When Si2Cl6 adsorbed on Si-terminated IrSi(011) (axes b < a < c) precovered with 7.6 Si per nm² (1.57 nm² cell) is calculated with rev-vdW-DF2, the longest Cl-Si bond length in the adsorbate is 2.06 Å and the Si–Si bond length in the adsorbate is 2.37 Å.

We ran rev-vdW-DF2 on SiHCl3 adsorbed on Si-terminated PtSi(011) (axes b < a < c) precovered with 3.8 PF3 per nm² (1.58 nm² cell) (remark: the layer has a lower arrangement that the search missed) and found that its longest Cl-Si bond length in the adsorbate is 2.06 Å and its d_Si–H of the adsorbed species is 1.47 Å.